DFT results

PET-OMat-S (machine-learned potential) predicts that Cu_i^× in yttrium nickel copper silicide (YNiCuSi2) (I-4m2) (25-atom supercell, elemental reference states) has a formation enthalpy of 2.90 eV. DFT-PBEsol gives V_As^× (site 3 of 5) in Ga5AlPAs5 (Cm) (36-atom supercell, elemental reference states) a formation enthalpy of 3.28 eV.